DFT results

Calculations on RhLaAsO in P4/nmm, No. 129 with r²SCAN yield a La 5d electron count per atom (filled states) of 1.3, a centre of gravity of the occupied La 5d states with respect to the Fermi energy of -4.47 eV, a La 4f electron count per atom (filled states) of 0.2, a centre of gravity of the occupied La 4f states with respect to the Fermi energy of -3.64 eV, a Rh 4d electron count per atom (filled states) of 8.2 and a centre of gravity of the occupied Rh 4d states with respect to the Fermi energy of -3.32 eV.
Calculations on intermetallic Ag<sub>2</sub>ZnGa in Fm-3m, No. 225 with r²SCAN yield an Ag 4d electron count per atom (filled states) of 9.8, a centre of gravity of the occupied Ag 4d states with respect to the Fermi energy of -5.70 eV, a Zn 3d electron count per atom (filled states) of 10, a centre of gravity of the occupied Zn 3d states with respect to the Fermi energy of -8.11 eV, a Ga 4s electron count per atom (filled states) of 1.5 and a centre of gravity of the occupied Ga 4s states with respect to the Fermi energy of -6.79 eV.